Calculated properties

the reaction Ru(PhEt)(chd)* → Ru(cyclo[C(CH2CH2)CHCHCHCHCH])(chd)* + H* on Ru(10-15) precovered with 5.9 NH per nm² (1.69 nm² cell, PhEt: ethylbenzene, chd: 1,3-cyclohexadiene) was studied in rev-vdW-DF2 (remark: the layer rearranges into a higher form than its reference, and a lower one may exist; the search may have missed a lower arrangement of the layer), where its C-H separation at the saddle point for the dissociating bond equals 1.50 Å, its TS imaginary mode frequency with a frozen slab (absolute value) equals 932 cm^-1, its net QTAIM charge on the adsorbate in the transition state equals -0.97 e and its zero-point energy correction to the forward activation energy equals -0.16 eV.
Within rev-vdW-DF2, the reaction CH3C(O)2CHC(CH2)O* → CH3C(O)2CHC(CH)O* + H* on Rh(100) is found to have a C-H separation at the saddle point for the dissociating bond of 1.61 Å, a TS imaginary mode frequency with a frozen slab (absolute value) of 807 cm^-1, a net QTAIM charge on the adsorbate in the transition state of -1.32 e and a zero-point energy correction to the forward activation energy of -0.16 eV.
H loss from CH2N* to give HCN* and H* on the Al-terminated (001) facet of θ-CuAl2 already covered by 8.2 N adatoms per nm² (1.46 nm² surface supercell) was studied in rev-vdW-DF2 (remark: the layer has a lower arrangement that the search missed; the surface itself rearranges; the layer rearranges into a higher form than its reference, and a lower one may exist; the search may have missed a lower arrangement of the layer; may include a further rebuilding of the surface), where its C-H separation at the saddle point for the dissociating bond equals 1.58 Å, its TS imaginary mode frequency with a frozen slab (absolute value) equals 903 cm^-1, its net QTAIM charge on the adsorbate in the transition state equals -2.28 e and its zero-point energy correction to the forward activation energy equals -0.16 eV.
the reaction cyclo[C(CHCH2)CHCHCHCH]* → cyclo[C(CHCH)CHCHCHCH]* + H* on Al/Ru-terminated RuAl(110) was studied in rev-vdW-DF2, where its C-H separation at the saddle point for the dissociating bond equals 1.57 Å, its TS imaginary mode frequency with a frozen slab (absolute value) equals 808 cm^-1, its net QTAIM charge on the adsorbate in the transition state equals -1.11 e and its zero-point energy correction to the forward activation energy equals -0.12 eV.
Within rev-vdW-DF2, Ni(CH2CHCH2)2* → Ni(CH2CHCH2)(CH2CHCH)* + H* on Ni/Si-terminated NiSi(111) with 2.6 H per nm² already adsorbed (1.16 nm² surface supercell) (remark: the layer rearranges into a higher form than its reference, and a lower one may exist) is found to have a C-H separation at the saddle point for the dissociating bond of 1.44 Å, a TS imaginary mode frequency with a frozen slab (absolute value) of 1220 cm^-1, a net QTAIM charge on the adsorbate in the transition state of -1.88 e and a zero-point energy correction to the forward activation energy of -0.19 eV.
cyclo[C(O)CH2CH2CHCHCH2CH2CH]* + O* → cyclo[C(O)CH2CH2CCHCH2CH2CH]* + OH* on Pt(111) was studied in rev-vdW-DF2, where its C-H separation at the saddle point for the dissociating bond equals 1.33 Å, its forming H-O bond distance at the TS equals 1.29 Å, its TS imaginary mode frequency with a frozen slab (absolute value) equals 1339 cm^-1, its net QTAIM charge on the adsorbate in the transition state equals -0.56 e and its zero-point energy correction to the forward activation energy equals -0.18 eV.
Within rev-vdW-DF2, the reaction Ir(cod)(Cp)* + O* → Ir(cyclo[CCH2CH2CHCHCH2CH2CH])(Cp)* + OH* on Ir(211) (cod: 1,5-cyclooctadiene) (remark: the barrier may be far too high, as the path may not begin at the reactant's lowest pose) is found to have a C-H separation at the saddle point for the dissociating bond of 1.24 Å, a forming H-O bond distance at the TS of 1.38 Å, a TS imaginary mode frequency with a frozen slab (absolute value) of 913 cm^-1, a net QTAIM charge on the adsorbate in the transition state of -0.44 e and a zero-point energy correction to the forward activation energy of -0.17 eV.
HCN* → CN* + H* on the Al-terminated Ni2Al3(10-11) surface was studied in rev-vdW-DF2, where its C-H separation at the saddle point for the dissociating bond equals 1.79 Å, its TS imaginary mode frequency with a frozen slab (absolute value) equals 751 cm^-1, its net QTAIM charge on the adsorbate in the transition state equals -2.74 e and its zero-point energy correction to the forward activation energy equals -0.16 eV.